According to transition-state theory on PBEsol with r2SCAN+rVV10's prefactor, a lone Au adatom at a square-microfaceted A step on Mg(0001) (remark: the same calculation in r2SCAN+rVV10 missed its lab check on barriers; the adatom is metastable, as it's lower once it enters or rearranges the surface; only a scale, as the barrier is under 3 kT) has an intralayer hop rate per path on the terrace, 25 °C of 2.5e+11 s⁻¹, an intralayer hop rate per path on the terrace, 100 °C of 3.2e+11 s⁻¹, an intralayer hop rate per path on the terrace, 250 °C of 4.2e+11 s⁻¹ and an intralayer hop rate per path on the terrace, 400 °C of 4.9e+11 s⁻¹.
According to transition-state theory on RPBE with r2SCAN+rVV10's prefactor, a lone Pt adatom at a square-microfaceted A step on Os(0001) (remark: the same calculation in r2SCAN+rVV10 missed its lab check on barriers) has an intralayer hop rate per path on the terrace, 25 °C of 3.3e+06 s⁻¹, an intralayer hop rate per path on the terrace, 100 °C of 4.9e+07 s⁻¹, an intralayer hop rate per path on the terrace, 250 °C of 1.1e+09 s⁻¹ and an intralayer hop rate per path on the terrace, 400 °C of 5.8e+09 s⁻¹.
At the transition-state theory on RPBE with PBEsol's prefactor level, a single Mg adatom at an A step (with a square microfacet) of Pd(111) (remark: the same calculation in r2SCAN+rVV10 missed its lab check on barriers; the slab's magnetism may be an artefact; only a scale, as the barrier is under 3 kT) shows an intralayer hop rate per path on the terrace, 25 °C of 1.8e+11 s⁻¹, an intralayer hop rate per path on the terrace, 100 °C of 3.2e+11 s⁻¹, an intralayer hop rate per path on the terrace, 250 °C of 6e+11 s⁻¹ and an intralayer hop rate per path on the terrace, 400 °C of 8.6e+11 s⁻¹.
According to transition-state theory on r2SCAN+rVV10 with PBEsol's prefactor, a single Mo adatom at a close-packed step of Nb(110) (remark: this method missed its lab check on barriers; the adatom is metastable, as it's lower once it enters or rearranges the surface; the slab's magnetism may be an artefact) has an intralayer hop rate per path on the terrace, 25 °C of 880000 s⁻¹, an intralayer hop rate per path on the terrace, 100 °C of 1.6e+07 s⁻¹, an intralayer hop rate per path on the terrace, 250 °C of 4.4e+08 s⁻¹ and an intralayer hop rate per path on the terrace, 400 °C of 2.8e+09 s⁻¹.
According to transition-state theory on RPBE with r2SCAN+rVV10's prefactor, an isolated Zr adatom at a close-packed step edge of Mo(110) (remark: the same calculation in r2SCAN+rVV10 missed its lab check on barriers) has an intralayer hop rate per path on the terrace, 25 °C of 4.8e+07 s⁻¹, an intralayer hop rate per path on the terrace, 100 °C of 3.9e+08 s⁻¹, an intralayer hop rate per path on the terrace, 250 °C of 4.3e+09 s⁻¹ and an intralayer hop rate per path on the terrace, 400 °C of 1.6e+10 s⁻¹.
At the transition-state theory on r2SCAN+rVV10 with PBEsol's prefactor level, a lone Co adatom at a square-microfaceted A step on Rh(111) (remark: this method missed its lab check on barriers; the slab's magnetism may be an artefact) shows an intralayer hop rate per path on the terrace, 25 °C of 1.5e+10 s⁻¹, an intralayer hop rate per path on the terrace, 100 °C of 4.5e+10 s⁻¹ and an intralayer hop rate per path on the terrace, 250 °C of 1.5e+11 s⁻¹.
At the transition-state theory on RPBE with r2SCAN+rVV10's prefactor level, an isolated Au adatom at a close-packed step edge of Al(100) (remark: the same calculation in r2SCAN+rVV10 missed its lab check on barriers) shows an intralayer hop rate per path on the terrace, 25 °C of 25 s⁻¹, an intralayer hop rate per path on the terrace, 100 °C of 4100 s⁻¹, an intralayer hop rate per path on the terrace, 250 °C of 1.4e+06 s⁻¹ and an intralayer hop rate per path on the terrace, 400 °C of 3.5e+07 s⁻¹.
According to transition-state theory on RPBE, a single Cr adatom at a close-packed step of Ni(100) (remark: the same calculation in r2SCAN+rVV10 missed its lab check on barriers) has an intralayer hop rate per path on the terrace, 25 °C of 160000 s⁻¹, an intralayer hop rate per path on the terrace, 100 °C of 4.6e+06 s⁻¹, an intralayer hop rate per path on the terrace, 250 °C of 2.2e+08 s⁻¹ and an intralayer hop rate per path on the terrace, 400 °C of 1.8e+09 s⁻¹.